First-principles data

[PBE+D3] β-silicon carbide, (110) slab, 13.9 Å thick hydrogen-passivated film (remark: doubtful: it includes the strain energy of another functional's geometry): surface energy relative to the bulk and H2 molecules = 0.073 J/m²
[PBEsol] wurtzite tin carbide, (10-10) slab, 6.1 Å thick hydrogen-passivated film: surface energy relative to the bulk and H2 molecules = -0.168 J/m²
[PBE] diamond-cubic germanium [Fd-3m], (311) slab, 3.5 Å thick hydrogen-passivated film: surface energy relative to the bulk and H2 molecules = 0.486 J/m²
[PBEsol] SnSi2 [Imma], (100) slab, 8.1 Å thick hydrogen-passivated film: surface energy relative to the bulk and H2 molecules = 0.146 J/m²
[WC] diamond cubic tin, (110) slab, 9.4 Å thick hydrogen-passivated film: surface energy relative to the bulk and H2 molecules = 0.393 J/m²
[WC] SnGeSi4 [Cm], (010) slab, 4.0 Å thick hydrogen-passivated film (remark: doubtful: it includes the strain energy of another functional's geometry): surface energy relative to the bulk and H2 molecules = 0.140 J/m²
[LDA] cubic diamond (carbon), (111) slab, 10.3 Å thick hydrogen-passivated film: surface energy relative to the bulk and H2 molecules = -1.064 J/m²
[PBEsol] SnSi2Ge3 [P3m1], (11-20) slab, 4.0 Å thick hydrogen-passivated film: surface energy relative to the bulk and H2 molecules = 0.231 J/m²
[LDA] SiGe [C2/c], (001) surface, 8.3 Å film, hydrogen-capped (remark: doubtful: it includes the strain energy of another functional's geometry): surface energy relative to the bulk and H2 molecules = 0.230 J/m²
[r2SCAN] c-silicon, (001) slab, 12.2 Å thick hydrogen-passivated film: surface energy relative to the bulk and H2 molecules = 0.520 J/m²
[PBE] ordered Si0.5Sn0.5 [Pmma], (001) slab, 12.1 Å thick hydrogen-passivated film (remark: doubtful: it includes the strain energy of another functional's geometry): surface energy relative to the bulk and H2 molecules = 0.706 J/m²
[r2SCAN] ordered Sn0.25Si0.25Ge0.5 [P3m1], (11-20) slab, 4.1 Å thick hydrogen-passivated film (remark: doubtful: it includes the strain energy of another functional's geometry): surface energy relative to the bulk and H2 molecules = 0.280 J/m²